Calculated properties

Cl6KPuRb2 (P21/c) was studied in r²SCAN+U, where its mean Bader charge (Rb) equals 0.88 e, its mean Bader charge (K) equals 0.86 e, its mean Bader charge (Pu) equals 2.06 e and its mean Bader charge (Cl) equals -0.78 e.
Within r²SCAN, Sr6CuAg (P-31c) is found to have a mean Bader charge (Sr) of 0.85 e, a mean Bader charge (Cu) of -2.66 e and a mean Bader charge (Ag) of -2.45 e.
Bi3NSr5 (I4/mcm) was studied in r²SCAN+rVV10, where its mean Bader charge (Sr) equals 1.36 e, its mean Bader charge (Bi) equals -1.61 e and its mean Bader charge (N) equals -1.94 e.
Within r²SCAN+rVV10, KS4Ta (C2/c) is found to have a mean Bader charge (K) of 0.84 e, a mean Bader charge (Ta) of 2.18 e and a mean Bader charge (S) of -0.76 e.
Within r²SCAN+rVV10, C13H20O4 (C2) is found to have a mean Bader charge (C) of 0.33 e, a mean Bader charge (H) of 0.02 e and a mean Bader charge (O) of -1.18 e.
Within r²SCAN, Cu2Ni15Sr2 (R-3m) is found to have a mean Bader charge (Sr) of 1.31 e, a mean Bader charge (Ni) of -0.18 e and a mean Bader charge (Cu) of 0.06 e.
Mg5Pd6Ga (Immm) was studied in r²SCAN, where its mean Bader charge (Mg) equals 1.59 e, its mean Bader charge (Pd) equals -1.39 e and its mean Bader charge (Ga) equals 0.39 e.
CrLi2O7P2 (P21) was studied in r²SCAN+U, where its mean Bader charge (Li) equals 0.91 e, its mean Bader charge (Cr) equals 1.54 e, its mean Bader charge (P) equals 3.89 e and its mean Bader charge (O) equals -1.59 e.
SrYPd4 (F-43m) was studied in r²SCAN, where its mean Bader charge (Sr) equals 1.27 e, its mean Bader charge (Y) equals 1.69 e and its mean Bader charge (Pd) equals -0.74 e.
Within r²SCAN, Ba2InZn5 (Cmcm) is found to have a mean Bader charge (Ba) of 1.19 e, a mean Bader charge (Zn) of -0.34 e and a mean Bader charge (In) of -0.68 e.
Within r²SCAN, CuRuZn3 (Cmcm) is found to have a mean Bader charge (Ru) of -0.56 e, a mean Bader charge (Cu) of -0.06 e and a mean Bader charge (Zn) of 0.21 e.
AgBa5Ga2 (I4/mcm) was studied in r²SCAN, where its mean Bader charge (Ba) equals 0.92 e, its mean Bader charge (Ag) equals -1.66 e and its mean Bader charge (Ga) equals -1.43 e.
AuBa2Ga3Zn4 (P-4m2) was studied in r²SCAN, where its mean Bader charge (Ba) equals 1.24 e, its mean Bader charge (Au) equals -0.84 e, its mean Bader charge (Zn) equals -0.11 e and its mean Bader charge (Ga) equals -0.39 e.
Within r²SCAN+U, As2Ba2O10Pu (C2/m) is found to have a mean Bader charge (Ba) of 1.70 e, a mean Bader charge (Pu) of 2.76 e, a mean Bader charge (As) of 2.78 e and a mean Bader charge (O) of -1.17 e.
CdBiSb (P1) was studied in r²SCAN+rVV10, where its mean Bader charge (Cd) equals 0.25 e, its mean Bader charge (Bi) equals 0.02 e and its mean Bader charge (Sb) equals -0.27 e.
CH6N6O (P21/c) was studied in r²SCAN+rVV10, where its mean Bader charge (C) equals 1.85 e, its mean Bader charge (H) equals 0.48 e, its mean Bader charge (O) equals -1.29 e and its mean Bader charge (N) equals -0.57 e.
Na2O6PoTi (R3) was studied in r²SCAN, where its mean Bader charge (Na) equals 0.89 e, its mean Bader charge (Ti) equals 2.33 e, its mean Bader charge (Po) equals 2.96 e and its mean Bader charge (O) equals -1.18 e.
Within r²SCAN, Nb6Ta2W (P-1) is found to have a mean Bader charge (Ta) of -0.14 e, a mean Bader charge (Nb) of 0.18 e and a mean Bader charge (W) of -0.81 e.
Within r²SCAN, CdCsF6Zn (Imma) is found to have a mean Bader charge (Cs) of 0.95 e, a mean Bader charge (Cd) of 1.56 e, a mean Bader charge (Zn) of 1.71 e and a mean Bader charge (F) of -0.70 e.
Al3CuNd (I4mm) was studied in r²SCAN, where its mean Bader charge (Nd) equals 1.38 e, its mean Bader charge (Cu) equals -2.39 e and its mean Bader charge (Al) equals 0.34 e.
beta-Mo2NdO8Rb was studied in r²SCAN, where its mean Bader charge (Rb) equals 0.91 e, its mean Bader charge (Nd) equals 2.32 e, its mean Bader charge (Mo) equals 2.74 e and its mean Bader charge (O) equals -1.09 e.
Within r²SCAN, GaIrLaN (P4/nmm) is found to have a mean Bader charge (La) of 1.84 e, a mean Bader charge (Ir) of -0.86 e, a mean Bader charge (Ga) of 0.73 e and a mean Bader charge (N) of -1.71 e.
Within r²SCAN+rVV10, C14H13ClHgN4O3 (Cc) is found to have a mean Bader charge (Hg) of 0.89 e, a mean Bader charge (C) of 0.14 e, a mean Bader charge (O) of -0.73 e, a mean Bader charge (N) of -0.27 e, a mean Bader charge (H) of 0.07 e and a mean Bader charge (Cl) of -0.45 e.
Within r²SCAN, Ni5Pd5Pt2 (C2/m) is found to have a mean Bader charge (Ni) of 0.35 e, a mean Bader charge (Pd) of -0.15 e and a mean Bader charge (Pt) of -0.49 e.
Au3La2 (I4/mmm) was studied in r²SCAN, where its mean Bader charge (La) equals 1.57 e and its mean Bader charge (Au) equals -1.05 e.
SrMgSbBr (R-3m) was studied in r²SCAN+rVV10, where its mean Bader charge (Sr) equals 1.52 e, its mean Bader charge (Mg) equals 1.56 e, its mean Bader charge (Sb) equals -2.26 e and its mean Bader charge (Br) equals -0.82 e.
Ag3Ni3O8Te (C2/m) was studied in r²SCAN+U, where its mean Bader charge (Ag) equals 0.60 e, its mean Bader charge (Ni) equals 1.36 e, its mean Bader charge (Te) equals 3.34 e and its mean Bader charge (O) equals -1.15 e.
Within r²SCAN, Pb13Pr3Rh4 (Pm-3n) is found to have a mean Bader charge (Pr) of 1.49 e, a mean Bader charge (Rh) of -0.74 e and a mean Bader charge (Pb) of -0.12 e.
Ba2Ge3Pd5 (Ibam) was studied in r²SCAN, where its mean Bader charge (Ba) equals 1.29 e, its mean Bader charge (Pd) equals -0.56 e and its mean Bader charge (Ge) equals 0.07 e.
ScPSe3 (R-3) was studied in r²SCAN+rVV10, where its mean Bader charge (Sc) equals 1.70 e, its mean Bader charge (P) equals 0.33 e and its mean Bader charge (Se) equals -0.68 e.
Eu2LaPb3Pt3 (Amm2) was studied in r²SCAN, where its mean Bader charge (La) equals 1.54 e, its mean Bader charge (Eu) equals 1.34 e, its mean Bader charge (Pt) equals -1.34 e and its mean Bader charge (Pb) equals -0.06 e.
Within r²SCAN+rVV10, C5H8N4O4 (Cc) is found to have a mean Bader charge (C) of 1.41 e, a mean Bader charge (H) of 0.42 e, a mean Bader charge (O) of -1.25 e and a mean Bader charge (N) of -1.34 e.